NpSeI (Pmmn); HSE06; computed band gap energy Eg of the free-standing monolayer: 2.44 eV
CuSO4 (copper sulphate) (P21/m); r²SCAN+rVV10; computed band gap energy Eg of the free-standing monolayer: 1.55 eV; computed minimum direct band gap of the monolayer: 1.62 eV
C8H6CuN3 (P21/c); r²SCAN+rVV10; computed band gap energy Eg of the free-standing monolayer: 1.53 eV; computed minimum direct band gap of the monolayer: 1.54 eV
Sr2P2Se6 (R-3); HSE06; computed band gap energy Eg of the free-standing monolayer: 3.35 eV